[r2SCAN+U] CuCo3(PO4)4 in No. 6: computed band gap = 0.45 eV